AlN, (0001) biaxial strain, ε = -1%
functional: DFT (LDA)
mean electron effective mass: 0.32 m_e

ZrPtGe (F-43m)
functional: GW (G₀W₀@PBE)
calculated band gap: 1.5 eV

InBSb2 (P-4m2)
functional: DFT-PBEsol
density: 6.032 g/cm³
mean distance to the nearest neighbour: 2.465 Å
lattice constant a: 4.057 Å
lattice constant c: 6.173 Å
mean distance from the B site to its 4 nearest neighbours: 2.368 Å

BeTe (F$\bar{4}$3m)
functional: PET-OMAD-S (machine-learned potential)
longitudinal speed of sound in a polycrystal: 4.620 km/s
transverse speed of sound in a polycrystal: 2.735 km/s
elastic Debye temperature: 321.3 K